Computed values

hydroxylated α-cristobalite SiO2(101) (single silanols, 4.9 OH/nm²), band of the O-C stretch of CH3 bonded to O (the lower in wavenumber of 2 such; one mode per cell) at the reacting site after the step O-Hf(OMe)3* → O-HfH(OMe)2* + H2C=O (earlier: Hf(OMe)4 monomer binds at O-H and loses OMe as MeOH), lateral cell size 1.6 nm²
functional: r2SCAN+rVV10
remark: the product may have lower forms
mean length of the stretching bonds: 1.429 Å
Cartesian force constant between the bond's two atoms (along the bond): 19.6 eV/Å²
share of the named motion in the band: 80 %